According to MACE-MPA-0 (machine-learned potential), YSc2InN [P4/mmm] (+1.5% biaxial strain in the (100) plane) has a cell volume per atom of 19.9 Å³/atom.
According to DFT (r2SCAN), Hf₃Ni [Cmcm, #63] has a mass density of 12.86 g/cm³, a mean nearest-neighbour (NN) spacing of 2.600 Å, a lattice parameter a of 3.200 Å, a b-axis lattice constant of 10.78 Å, a lattice constant c of 8.894 Å and an average distance from the Ni site to its 6 nearest neighbors of 2.605 Å.
According to DFT-PBEsol, IrPt₅ [C2/m, #12] (external pressure of 12 GPa) has a DOS near E_F (about ±0.2 eV) of 1.473 states/eV per atom.
According to DFT (LDA), SbGaN₂ [R3̄m, #166] has a cell volume per atom of 12.1 Å³/atom.
According to DFT-PBEsol, BaY2Se3 [P-3m1] (P-3m1 order) (remark: doubtful) has a ΔE relative to the C2/m configuration of 20.17 meV per atom.
At the hybrid DFT (HSE06) level, K2I3BrF2 [I4mm] shows a theoretical E_g^dir of 1.927 eV.
At the HSE06+SOC level, Rb₂MoBr₆ [Fm3̄m, #225] shows a largest atomic spin magnetic moment of 1.736 μ_B and a largest orbital moment magnitude on any atom of 0.683 μ_B.
According to DFT (r2SCAN), Ti₅Ru₄Al [P4/mmm, #123] has a compression modulus of 197 GPa.
At the DFT (r2SCAN) level, Sr₆N₂BiAs [Fm3̄m, #225] shows a cell volume per atom of 27.6 Å³/atom.
At the DFT (r2SCAN) level, RbCrSe2 [R-3m] shows a ΔH_f of -1.10 eV/atom.
According to HISS, C₆H₆S₆ [P2₁/c, #14] (external pressure of 3 GPa) has a theoretical band gap E_g of 3.81 eV.
At the HSE06+D3(BJ) level, XeC₂O₄F₂ [C2/m, #12] (external pressure of 0.5 GPa) (remark: doubtful) shows a directional harmonic mean hole mass ⟨1/m_h*⟩⁻¹ of 5.485 m_e.
According to AM05, SrAg4 [I4/mmm] (-0.8% biaxial strain in the (100) plane) has a cell volume per atom of 22.6 Å³/atom.
At the hybrid DFT (HSE06) level, Co₄PtNi [P6̄m2, #187] shows a cell volume per atom of 12.9 Å³/atom.
At the DFT (r2SCAN) level, CaAlBSnO₆ [R3, #146] (remark: doubtful) shows a directional harmonic mean hole mass ⟨1/m_h*⟩⁻¹ of 1.787 m_e.
At the DFT-PBEsol level, BaMgAgGa [R3m] (at 3 GPa) shows a DOS near E_F (about ±0.2 eV) of 0.610 states/eV per atom and a mean Fermi speed of 3.460 10⁵ m/s.